Simulation summary

| crystal | symmetry | functional | remark | highest optical phonon frequency at Γ [cm-1] |
|---|---|---|---|---|
| Mn4C | Pm-3m, No. 221 | SevenNet-l3i5 (machine-learned potential) | without LO-TO splitting | 676 |
| K2AgCl | Cmcm, No. 63 | DFT-PBEsol | without LO-TO splitting | 167 |
| WCo2Al3 | P4/mmm, No. 123 | SevenNet-0 (machine-learned potential) | doubtful: it relaxed to a cell whose proportions differ from the given one's by over 8%; without LO-TO splitting | 372 |
| Ba3SSe2 | Immm, No. 71 | PET-OMAD-S (machine-learned potential) | without LO-TO splitting | 172 |